First-principles data

HISS+SOC predicts that LaPSe (Pnma) has a computed bandgap of 0.56 eV.